DFT results

With r2SCAN+rVV10, we obtain for Ag5BrF4 (R-3m) a V/N of 15 Å3/atom.